LaYAl2O6 in No. 121; PBE0@PBE; theoretical smallest direct gap 6.174 eV